HfIr6Ge6 (P6/mmm, No. 191) by PET-OMat-S (machine-learned potential) → lowest ω_opt(Γ) (< 0 if imaginary) -119.8 cm-1
Fe5Al4Si (P4/mmm) by PET-OMat-S (machine-learned potential) → lowest ω_opt(Γ) (< 0 if imaginary) 105.5 cm-1
HfZr4Zn5 (P4/mmm, No. 123) by DFT-PBEsol → lowest ω_opt(Γ) (< 0 if imaginary) 58.60 cm-1
CsMg4SbBi2 (P4/mmm, No. 123) by DFT (LDA) → lowest ω_opt(Γ) (< 0 if imaginary) 44.51 cm-1
Ti5Ta4Cu (P4/mmm, No. 123) by MACE-MPA-0 (machine-learned potential) → lowest ω_opt(Γ) (< 0 if imaginary) 38.73 cm-1
Cs4RbKAs2 (P-62m, No. 189) by PET-OMat-S (machine-learned potential) → lowest ω_opt(Γ) (< 0 if imaginary) -29.74 cm-1
C8H8Br4 (P21/c, No. 14), external pressure of 0.5 GPa by r2SCAN+D3(BJ) → lowest ω_opt(Γ) (< 0 if imaginary) 32.99 cm-1
In3BP3As (Amm2) by GFN1-xTB (tight binding) → lowest ω_opt(Γ) (< 0 if imaginary) -56.94 cm-1